DFT results

According to PBEsol, Zr<sub>3</sub>Fe<sub>2</sub>Au [P4/mmm, No. 123] has a volume of 16.6 Å³/atom.

At the LAK level, SrS<sub>2</sub>O [Aea2, No. 41] shows a volume of 23.5 Å³/atom.